Calculated properties

MgZn3SeTe3 in Pmm2, neutral Te vacancy (next to 4 Zn), 32-atom cell, from the pure elements
functional: PET-OMat-S (machine-learned potential)
formation energy: 2.94 eV

Sc4Pt2PdAg in R-3m, neutral scandium-on-platinum antisite defect, 32-atom simulation cell, with respect to the elemental phases
functional: GGA-PBEsol
formation energy: 3.24 eV

ordered In0.375Ga0.625As in Pm
functional: r2SCANh
computed widest gap near the Fermi level: 0.837 eV
computed gap between filled and empty levels: 0.837 eV

ordered Sn0.25Si0.25Ge0.5 in P3m1, bismuth-on-germanium substitution (site 2 of 8), 1 out of 24
functional: TPSS
computed gap between filled and empty levels: 0.000 eV

CaVAs2O8 in C2/m, (1 0 0) surface plane, slab thickness = 8.0 Å
functional: r2SCAN meta-GGA
ionization energy: 7.32 eV

double perovskite Ca2OsInO6, neutral oxygen vacancy (next to 1 Ca, 1 In and 1 Os), simulation box of 40 atoms
functional: r2SCAN+rVV10
remark: not the ground state
computed widest gap near the Fermi level: 0.985 eV
computed gap between filled and empty levels: 0.985 eV

MgHfPt2Sb2 in I-42d, (1 1 0) surface plane, slab thickness = 6.7 Å
functional: HISS
ionization energy: 4.44 eV

HgGa2S2Se2 in C2
functional: vdW-DF3-opt2
computed widest gap near the Fermi level: 1.022 eV
computed gap between filled and empty levels: 1.022 eV

ScAlCl6 in R3, neutral aluminum-on-scandium antisite defect, 32-atom simulation cell, with respect to the elemental phases
functional: r2SCAN+D3(BJ)
formation energy: 2.62 eV

Ca2NCl in P63/mmc, (11-20) surface plane, slab thickness = 7.2 Å
functional: GGA-PBEsol
ionization energy: 3.04 eV

Ta4CoSi in I422, neutral tantalum vacancy, simulation box of 24 atoms
functional: GGA-PBEsol
density of states within about 0.4 eV of the Fermi level: 0.879 states/eV per atom

CsGeBiBr6 in P312, selenium-on-bromine substitution, 1 out of 18
functional: HSE06 hybrid DFT
computed widest gap near the Fermi level: 1.982 eV
computed gap between filled and empty levels: 1.045 eV
net spin moment of the cell: 1 μB
largest spin moment on one atom: 0.252 μB

Zr10Cu4InGa in Cmmm
functional: GGA-PBEsol
formation energy: -0.22 eV/atom

Mg4Zn3 in P63/m
functional: optPBE-vdW
density of states within about 0.4 eV of the Fermi level: 0.319 states/eV per atom

tetragonal zircon BiVO4, rhenium-on-vanadium substitution, 1 out of 6
functional: r2SCAN meta-GGA
lattice constant a: 7.310 Å
lattice constant c: 6.514 Å
mean distance from the doped site to its 4 nearest neighbours: 1.823 Å
change in volume per atom: 1.298 %

1T-TaS2, iodine-on-sulfur substitution, doped with 12.5% iodine
functional: TASK
density of states within about 0.4 eV of the Fermi level: 0.474 states/eV per atom